DFT results

We ran r²SCAN on Hf3GeO8 [Pmmm] and found that its minimum optical phonon frequency ω_min at the Γ point (imaginary modes negative) is 57.75 1/cm, its directionally averaged lattice thermal conductivity κL at room temperature is 10.90 W/mK and its average κL at room temperature (isotopically pure) is 10.95 W/mK. When AlInGa2As3Sb [Amm2, no. 38] is calculated with PET-MAD-S 1.6 (machine-learned potential), the minimum optical phonon frequency ω_min at the Γ point (imaginary modes negative) is 39.85 1/cm. We ran PET-OMAD-S (machine-learned potential) on AlPtS2 [R-3m, no. 166] and found that its minimum optical phonon frequency ω_min at the Γ point (imaginary modes negative) is 86.61 1/cm. When Ti4SnN2O [P-6m2, no. 187] is calculated with PBEsol, the minimum optical phonon frequency ω_min at the Γ point (imaginary modes negative) is 87.45 1/cm, the ρab (phonon-limited, 300 K) is 20.07 micro-ohm cm, the c-axis ρe-ph at room temperature is 110.8 micro-ohm cm, the λ is 0.479 and the mean free path le of conduction electrons at room temperature is 4.567 nm. We ran MACE-MPA-0+D3(BJ) (machine-learned potential) on Y2ScInN4 [Pmm2, no. 25] and found that its minimum optical phonon frequency ω_min at the Γ point (imaginary modes negative) is 108.8 1/cm. We ran PBEsol on Pb2Sn2S3Se [R-3m, no. 166] (-1.5% axial strain in the [0001] direction) and found that its minimum optical phonon frequency ω_min at the Γ point (imaginary modes negative) is 38.25 1/cm. When TiMoSe2Te2 [P-6m2, no. 187] is calculated with rev-vdW-DF2, the minimum optical phonon frequency ω_min at the Γ point (imaginary modes negative) is 18.75 1/cm. When fluorine (F) [I4/m, no. 87] (at a pressure of 0.5 GPa) is calculated with rVV10, the minimum optical phonon frequency ω_min at the Γ point (imaginary modes negative) is -73.85 1/cm. When FeAsSiO [P4mm, no. 99] is calculated with CHGNet 0.3.0 (machine-learned potential) (remark: not the ground state; doubtful: it relaxed to a cell whose proportions differ from the given one's by over 8%), the minimum optical phonon frequency ω_min at the Γ point (imaginary modes negative) is -32.97 1/cm. We ran r²SCAN on CsLi2F3 [Immm] (on the lattice of RbLi2F3) and found that its minimum optical phonon frequency ω_min at the Γ point (imaginary modes negative) is 129.9 1/cm, its mean clamped-ion dielectric constant is 2.394 and its static refractive index n(0) averaged over directions is 1.547. When ordered Mg0.6Zn0.4Se [C2/m, no. 12] is calculated with PBEsol, the minimum optical phonon frequency ω_min at the Γ point (imaginary modes negative) is 21.05 1/cm. We ran PBEsol on La2AuNi2 [Immm, no. 71] and found that its minimum optical phonon frequency ω_min at the Γ point (imaginary modes negative) is 84.73 1/cm. We ran PBEsol on zinc blende indium antimonide ((001)-plane biaxial strain: +3%) and found that its minimum optical phonon frequency ω_min at the Γ point (imaginary modes negative) is 165.5 1/cm, its directionally averaged lattice thermal conductivity κL at room temperature is 12.34 W/mK, its lattice contribution to the thermal conductivity normal to the c axis at room temperature is 12.69 W/mK, its lattice thermal conductivity parallel to c (300 K) is 11.62 W/mK and its average κL at room temperature (isotopically pure) is 12.40 W/mK. Experimentally, unstrained InSb (F-43m) has a thermal conductivity of 16 W/(m K) (300 K, lattice part) and a thermal conductivity of 0.18 W/(cm K) (300 K). When MgPb3SnS5 [R3m] is calculated with PBEsol, the minimum optical phonon frequency ω_min at the Γ point (imaginary modes negative) is 35.68 1/cm. When HgZn3SeTe3 [Pmm2, no. 25] (under +2.25% shear between [100] and [010]) is calculated with HSE06, the minimum optical phonon frequency ω_min at the Γ point (imaginary modes negative) is 30.76 1/cm. We ran PBEsol on SrAuAs [P-6m2, no. 187] and found that its minimum optical phonon frequency ω_min at the Γ point (imaginary modes negative) is 42.34 1/cm.